DFT results

crystal & space group & system & functional & result \\
\hline
(11$\bar{2}$0) AlAsInP surface & R3m & 10.1 Å thick film & PBE & electron affinity χ 4.19 eV \\
HfPtS$_{4}$ & P2/m & sheet, 1L & rev-vdW-DF2 & lattice constant a 3.587 Å; b 5.899 Å \\